Calculated properties

crystal	space group	theory	N(EF) with SOC [per eV per atom]
YAgTe2	Amm2	r2SCAN+rVV10	0.18